r2SCAN run on BaNiIn6 in P4/mmm finished: shear modulus = 27.3 GPa, Young modulus = 69.9 GPa, Poisson ratio (ν) = 0.28, mass density = 7.16 g/cm3, modulus of hydrostatic compression = 53.0 GPa, universal anisotropy factor A_U = 0.05